DFT results

r2SCAN run on Sr₂IrCu₃Sn₄ (#115) finished: unscreened plasma energy of free electrons = 4.85 eV, least unscreened plasma energy over polarisations = 2.13 eV, lowest plasmon = 12.50 eV, plasmonic quality −ε1/ε2 at 633 nm = 0.78, sunlight absorbed by an opaque piece = 37 %, daylight through a 10 nm film = 42 %